Calculated properties

formula; system; method; remark; gallium-69 hyperfine parameter along the principal axis of weakest coupling [MHz]; middle principal value of A(⁶⁹Ga) by magnitude [MHz]; principal value of A(⁶⁹Ga) with the greatest magnitude [MHz]
GaN (gallium nitride); Ge_N, charge 0, spin 1/2, about C1 symmetry, nucleus: Ga with 4 N at 1.93 to 1.95 Å, 4.94 Å from the atom with the most spin; HSE06; the isotropic part lacks core polarization; 21.9; 22.2; 30.8